DFT results

Calculations on a Ga atom (bonded to 4 O; 2.65 Å from the defect) at interstitial H (charge +1; as a hydroxyl; nearest metals Zn at 2.3 Å, Ga at 2.5 Å, Zn at 2.6 Å, Ga at 2.7 Å and Zn at 3.4 Å) in amorphous-phase InGaZnO4 with LAK on r2SCAN geometries (remark: such values missed their lab check; a learned potential made the glass) yield a ⁷¹Ga quadrupolar coupling constant C_Q of 20.1 MHz.